DFT results

At the r2SCAN shifted to the HSE06 gap level, calcite-type YbBO3 shows a long-wavelength limit of the optical refractive index n_∞ of 1.73, a high-frequency dielectric constant of 2.99, a refractive index at 589 nm of 1.75, an optical birefringence (λ → ∞) of 0.072, a 589 nm birefringence of 0.078 and a reciprocal dispersive power of 52. Experimentally, YbBO3 (phase not stated) has a refractive index of 1.822 (at 589 nm, greatest principal value).

According to r²SCAN, Ba4PtTi3O12 (P3m1, trigonal) has an O 2p PDOS per atom integrated over occupied states of 5.1 and an occupied O 2p band centre relative to the VBM of -3.02 eV.

At the r²SCAN level, Ti2MoNi9 (P4/mmm, tetragonal) shows an on-site magnetic moment m_Ti of 0.05 Bohr magnetons and an on-site magnetic moment m_Mo of 0.85 Bohr magnetons.

At the r2SCAN+U+rVV10 level, AgCrI4 (C2/m, monoclinic) shows a saturation magnetization of 0.18 T and a spin polarization at E_F of 94 %.

According to r²SCAN, Y7In3C2 (Cmmm) has an average Bader charge of Y of 1.54 e, an average Bader charge of In of -1.99 e and an average Bader charge of C of -2.40 e.

According to HSE, La4Os6O19 (I23, cubic) has a calculated band-gap energy of 0.40 eV.

At the r²SCAN level, NpCm2N4 (Pbam, orthorhombic) shows an effective DOS N_v (T = 300 K) of 2.1e+19 per cm³, a separation of the two highest valence bands in the VBM spin channel of 0.43 eV and an energy spacing ΔE between the α- and β-spin valence-band tops of 0.79 eV.

According to r2SCAN+rVV10, Cs2Ag2SeS (P21/m) has a S 3p PDOS per atom integrated over occupied states of 5.1 and an occupied S 3p band centre relative to the VBM of -1.60 eV.

According to r²SCAN, BaRh3GeB (Cmcm, orthorhombic) has an average interband ε₂ between 800 and 2500 nm of 26.

At the r²SCAN level, SrLaCu2Si2 (P-3m1, trigonal) shows a width of the hyperbolic region of 0.05 eV and an average interband ε₂ between 800 and 2500 nm of 27.

At the r²SCAN level, La2IrAgAl (P2_1/m, monoclinic) shows a N(E_F) with SOC of 0.71 per eV per atom.

At the r²SCAN level, Mg3Pd2PtGa3 (P-62m) shows a bare intraband plasma frequency ħω_p of 5.03 eV, a minimum Drude plasma frequency over polarization directions of 4.73 eV, a lowest volume plasmon energy E_p of 14.21 eV, a Q_LSP (−ε′/ε″) at 633 nm of 1.3, an α_s (opaque sample) of 23 % and a T_vis of a 10 nm film of 25 %.

According to r2SCAN+rVV10, Sn4Sb2P (R-3m, rhombohedral) has an absorption cross section per particle volume (C_abs/V) for a small sphere immersed in water, 400 to 700 nm of 6.5 μm²/μm³ and an absorption cross section per particle volume (C_abs/V) for a small sphere immersed in water, 700 to 1350 nm of 1.6 μm²/μm³.

At the r2SCAN+rVV10 level, CsLi2TeI (I4mm, tetragonal) shows a Li–Te nearest-neighbor distance of 2.70 Å, a Li–I nearest-neighbor distance of 2.91 Å and a Cs–Te nearest-neighbor distance of 3.91 Å.

According to r²SCAN, BaSrCu2S2F2 (P4mm, tetragonal) has an E_hull of 8 meV/atom, an E_coh per atom of 4.70 eV per atom and a density ρ of 5.28 g/cm3.

At the r²SCAN level, Pd4Pt4Sb (I4/mmm, tetragonal) shows an absorptive part of the interband relative permittivity at 0.5 eV of 109, an absorptive part of the interband relative permittivity at 0.75 eV of 79, an absorptive part of the interband relative permittivity at 1 eV of 55, an absorptive part of the interband relative permittivity at 1.25 eV of 41, an absorptive part of the interband relative permittivity at 1.5 eV of 32 and an absorptive part of the interband relative permittivity at 2 eV of 23.

At the r²SCAN level, Rh2NbGe (I4/mmm, tetragonal) shows an atomic volume of 14.7 A^3/atom.

At the r²SCAN level, Li6U2ZrN6 (P-31m, trigonal) shows an average Bader charge of Li of 0.85 e, an average Bader charge of U of 2.11 e, an average Bader charge of Zr of 2.21 e and an average Bader charge of N of -1.93 e.

According to r²SCAN, La3Rh2Sn4 (C2/m) has an absorptive part of the interband relative permittivity at 0.5 eV of 44, an absorptive part of the interband relative permittivity at 0.75 eV of 34, an absorptive part of the interband relative permittivity at 1 eV of 26, an absorptive part of the interband relative permittivity at 1.25 eV of 23, an absorptive part of the interband relative permittivity at 1.5 eV of 21 and an absorptive part of the interband relative permittivity at 2 eV of 16.

According to r²SCAN, Y6SiAs2Se3 (C2/m, monoclinic) has an absorptive part of the interband relative permittivity at 3 eV of 7.3 and an absorptive part of the interband relative permittivity at 5 eV of 7.3.

At the r2SCAN+U level, Ac2MgFeO6 (C2/m, monoclinic) shows a modulus of the Fe atomic spin moment with SO coupling of 3.33 Bohr magnetons and a total spin mag. moment incl. SO coupling of 4.00 μB per formula unit.

At the r2SCAN+rVV10 level, CaLa2ScBi4 (P2/m, monoclinic) shows a Re ε_r at 633 nm wavelength of 5.3 and an imaginary part of the relative permittivity at 633 nm of 8.1.

According to r2SCAN+rVV10, MgSbO2Br (P2_1/m, monoclinic) has an average Bader charge of Mg of 1.75 e, an average Bader charge of Sb of 1.91 e, an average Bader charge of O of -1.45 e and an average Bader charge of Br of -0.77 e.

At the r²SCAN level, Ta2VRu (Fm-3m, cubic) (remark: metallic, and in good metals electrons carry most of the heat) shows a bulk-to-shear modulus ratio of 2.32, a longitudinal speed of sound of 5.17 km s⁻¹, a sound velocity v_T (shear mode) of 2.71 km s⁻¹, an average elastic wave velocity v_m of 3.03 km s⁻¹, a θ_Debye of 361 K and a theoretical minimum κ_L of 0.94 W m-1 K-1.